Computed values

Feᵢ in α-quartz silicon(IV) oxide (charge +1, spin 3/2, about C2 symmetry, nucleus: O with 2 Si at 1.64 to 1.65 Å and 1 Fe at 2.11 Å, 2.11 Å from the atom with the most spin, mean of 2 alike) was studied in HSE, where its principal component of A(¹⁷O) with the smallest absolute value equals -4.82 MHz, its principal component of A(¹⁷O) with the second-largest magnitude equals -6.43 MHz, its principal component of A(¹⁷O) with the largest absolute value equals -8.99 MHz and its core correction A1c to the ¹⁷O Fermi-contact hyperfine coupling equals 0.59 MHz.
The N_O-Hᵢ associate in monoclinic hafnium(IV) oxide (charge -1, spin 1/2, on the O site with 3 Hf at a mean 2.08 Å, about C1 symmetry, nucleus: O with 4 Hf at 2.11 to 2.26 Å, 2.2 Å from the atom with the most spin) was studied in HSE (remark: this charge is never the stable one), where its principal component of A(¹⁷O) with the smallest absolute value equals 4.01 MHz, its principal component of A(¹⁷O) with the second-largest magnitude equals 5.71 MHz, its principal component of A(¹⁷O) with the largest absolute value equals -12.8 MHz and its core correction A1c to the ¹⁷O Fermi-contact hyperfine coupling equals 3.00 MHz.